Computed values

We ran r2SCAN+rVV10 on the MgS(100) (Fm-3m)/Ca3GeO(121) (Imma) interface and found that its W_sep is 0.620 J/m^2, its shortest distance across the interface is 2.65 Å and its interface dipole Δ is 0.486 eV.
We ran r2SCAN+rVV10 on P42/mnm MgSb2O6(100) on P4mm BaTiO3(100) and found that its W_sep is 1.09 J/m^2, its shortest distance across the interface is 1.89 Å and its interface dipole Δ is 0.280 eV.
We ran r2SCAN+rVV10 on the RuO2(101) (P4_2/mnm)/TlF(001) (Pbcm) interface, coincidence cell 2 (remark: this method failed a lab check: work of separation) and found that its W_sep is 0.862 J/m^2.
We ran r2SCAN+rVV10 on Fd-3m MgAl2O4(111) on Cm ScAl3N4(010) [wurtzite (11-20)] and found that its W_sep is 2.53 J/m^2, its shortest distance across the interface is 1.76 Å and its interface dipole Δ is -1.59 eV.
When the PtF4(110) (Fdd2)/SnSe2(0001) (P-3m1) interface is calculated with r2SCAN+rVV10, the W_sep is 0.272 J/m^2, the shortest distance across the interface is 2.81 Å and the interface dipole Δ is 1.94 eV.
When the Pt(100) (Fm-3m)/Co3O4(100) (Fd-3m) interface is calculated with r2SCAN+rVV10 (remark: this method failed a lab check: work of separation), the W_sep is 2.57 J/m^2.
We ran r2SCAN+rVV10 on the BaMg2Sb2(0001) (P-3m1)/BN(0001) (P6_3/mmc) interface and found that its W_sep is 0.308 J/m^2, its shortest distance across the interface is 3.10 Å and its interface dipole Δ is 0.877 eV.
We ran r2SCAN+rVV10 on the PtSi(011) (Pnma)/PrOCl(001) (P4/nmm) interface (remark: this method failed a lab check: work of separation) and found that its W_sep is 0.359 J/m^2.